Simulation summary

- chalcopyrite SnMgP2: derived from HSE06, and from the study of doping limits (r2SCAN, against HSE06's band edges) Fermi energy range ΔEF between the two doping limits 1.27 eV